Simulation summary

| formula | space group | case | method | remark | result |
|---|---|---|---|---|---|
| MoP | P-6m2 | dissolved Na, rich limits set by the pure elements or spontaneous vacancies, ignoring other compounds | RPBE on r²SCAN geometries | not checked against measurements | Mo-rich equilibrium activation enthalpy of interstitial diffusion, with its most stable site as the zero of energy 5.72 eV; P-rich equilibrium activation enthalpy of interstitial diffusion, with its most stable site as the zero of energy 6.97 eV |
| NH₂ adsorbate on a bare β-Si₃N₄(101̄0) slab | - | coverage 0.76 per nm², intact | r²SCAN+rVV10 | not checked against measurements; a bond of the surface opens | ΔE_ads (negative means binding) -4.75 eV |
| one Ni adatom on the S-terminated face of free-standing Janus WSSe monolayer (2H phase) | - | - | r²SCAN+rVV10+SOC | such values missed their lab check | (0/+1) defect level above the top of the valence band -0.19 eV; donor ionization energy (0/+1) 1.77 eV; (+1/0) transition level referenced to vacuum -5.61 eV |
| Ga₂O₃ in the amorphous state | - | O atom (of a hydroxyl; neighbours Ga at 1.85 Å (which has 4 O), Ga at 1.93 Å (5 O); H at 1.021 Å; 1.02 Å from the defect) at interstitial H (charge +1; as a hydroxyl; nearest metals Ga at 2.3 Å, Ga at 2.3 Å, Ga at 2.5 Å, Ga at 2.5 Å and Ga at 3.1 Å) | r²SCAN with half a core hole | such values missed their lab check; a learned potential made the glass | oxygen K-edge absorption threshold shift ΔE relative to the same atom in the absence of the defect 1.45 eV; defect-induced shift of the same atom's O K-edge absorption centroid 1.49 eV |
| H elimination from adsorbed SiHCl₃ to adsorbed SiCl₃ on Si-terminated PtSi(011) (lattice axes b < a < c) carrying 15.8 preadsorbed Si/nm² | - | 1.58 nm² cell | rev-vdW-DF2 | this method missed its lab check on clean surfaces' barriers; the saddle has no imaginary mode on a rigid slab; the search may have missed a lower arrangement of the layer; the clean surface was searched harder than the layer; it binds differently on the clean surface | ΔE_a,app (covered − clean), with gas-phase reference states 0.29 eV |
| bare Ag(111) | - | ordered monolayer of the alkyne C14H26 (R-C≡CH → RCC* + ½ H2, R = dodecyl), 5.56 molecules per nm², 2 per cell | optB88-vdW on rev-vdW-DF2 geometries | not checked against measurements | energy change per molecule on reaction of the gas with the uncoated surface (negative if energy is released) -1.41 eV |
| a-InGaZnO (In:Ga:Zn = 4:1:1) | - | O atom (neighbours Ga at 1.88 Å (which has 4 O), Ga at 1.96 Å (4 O), Zn at 2.15 Å (3 O), In at 2.16 Å (5 O); 2.33 Å from the defect) at an O vacancy (charge 0; the missing O was bonded to 2 In, 1 Ga and 1 Zn; nearest metals Zn at 1.7 Å, Ga at 2.0 Å, In at 2.4 Å, In at 2.6 Å and Ga at 3.2 Å) | LAK ΔSCF on r²SCAN geometries | not checked against measurements; a learned potential made the glass | O 1s binding energy relative to the average for oxygen in the defect-free film 1.25 eV |
| Ta2Si | I4/mcm | free-standing 0.85 nm diameter [001] nanowire, 18 atoms per repeat, as Ta12Si6 | r²SCAN | magnetic here, unlike the bulk, perhaps spuriously | mean bond-length relaxation (d_relaxed − d_ideal)/d_ideal from the ideal cut -1.2 %; maximum internuclear distance across the wire 7.3 Å |
| Gd-doped monoclinic HfO₂ (P21/c) with Gd on 6.25% of cation sites and charge-compensating vacancies on 1.56% of O sites | - | clamped to the polar phase's (111) plane at +3% biaxial strain, in its own lowest orientation, one quasi-random Hf30Gd2O63 cell | HSE06 on r²SCAN+rVV10 geometries | not checked against measurements; 4f levels left out | highest occupied state relative to that of the polar Pca2_1 film (anion alignment) -0.12 eV; lowest unoccupied level relative to that of the polar Pca21 film, aligned at the anions 0.28 eV |
| clean (1̄11) face of HfO₂ in the monoclinic phase | - | O atom (in C4H9O; bonded to C, and to Hf of the surface) of reacted tBuOH (split into C4H9O (on Hf) and H (on O)), coverage 0.76 per nm² | HSE06 ΔSCF on r²SCAN+rVV10 geometries | its lab check passed, but had no case like this; other products may be lower | binding energy E_b of the oxygen 1s level with respect to the vacuum level of the surface without adsorbates (calibrated to one measured line) 535.53 eV; ΔE_B(O 1s) relative to the substrate line 0.04 eV |
| quartz (SiO₂) | P3₂21, No. 154 | As_Si-Al_Si associate, in its lowest form at each charge | HSEsol | not checked against measurements | lowest eigenvalue of the elastic dipole tensor in charge state 0 (positive for lattice expansion) -1.3 eV; second-largest principal component of the elastic dipole tensor for charge state 0 (positive if the defect expands the lattice) 0.9 eV; maximum eigenvalue of the elastic dipole tensor P_ij for q = 0 (positive = expansive) 2.7 eV |
| interstitial Si near the interface of Si4O5N2 on Si(001) | - | 1.6 Å into the Si from interface 1, bonded to 5 Si at charge +2, bonded to 4 Si at charge -1 | HSE06 | one site in one model; the defect moves or rebonds away from this site | spin-only total magnetic moment of the supercell, charge state 0 0.00 Bohr magnetons; closest-neighbor bond length of the Si atom, to another Si, charge state 0 2.303 Å; IAO charge on the silicon atom (q = 0) 0.09 e |
| Ru(acac)2(CO)2 adsorbed on Ru(0001) precovered with 12.6 Si per nm² | - | 1.59 nm² cell, acac: acetylacetonate | rev-vdW-DF2 | the surface itself rearranges; an adsorbed state may be short-lived; the layer has a lower arrangement that the search missed; the search may have missed a lower arrangement of the layer | Bader charge on the adsorbate (net) -1.49 e; work function change upon adsorption, ΔΦ -0.29 eV |
| rocksalt MgO | - | point defect Cr_Mg, charge +1, spin 3/2, about Oh symmetry, nucleus: O with 1 Cr at 2.02 Å and 5 Mg at 2.12 to 2.21 Å, 2.02 Å from the atom with the most spin, mean of 6 alike | HSE06 | - | ¹⁷O principal hyperfine coupling constant (smallest in magnitude) -0.45 MHz; intermediate-magnitude principal value of the ¹⁷O hyperfine tensor -0.45 MHz; largest-magnitude principal value of the ¹⁷O hyperfine tensor 4.35 MHz; A_iso^core(¹⁷O) 0.38 MHz |
| bare Pt(111) | - | ordered monolayer of the sulfonic acid C10H5F17O3S (R-SO3H → RSO3* + ½ H2, R = 1H,1H,2H,2H-perfluorodecyl) | rev-vdW-DF2 | this kind of calculation missed its lab check; at one density or more, includes a rearrangement of the surface | most favourable monolayer density in terms of energy per molecule (of 2.5, 3 and 3.75) 3.75 molecules/nm² |
| antiparallel bilayer of CdI2-type ZnBr2 on ZrSe2 midway between AbC AcB and AbC BaC stacking | - | sites lettered from the bottom, anions in capitals, strained to a common lattice | HSE06-D3(BJ) on r²SCAN+rVV10 geometries | not checked against measurements | potential step ΔV (upper minus lower vacuum) 72.3 mV |